At the RPBE level, lanthanum at the Σ5 (210)[001] symmetric tilt grain boundary in bcc molybdenum (0.89 nm² per solute atom) (remark: the same calculation in r2SCAN missed its lab check) shows a segregation energy from a substitutional site in bulk Mo (negative if bound) (most stable site) of -1.97 eV.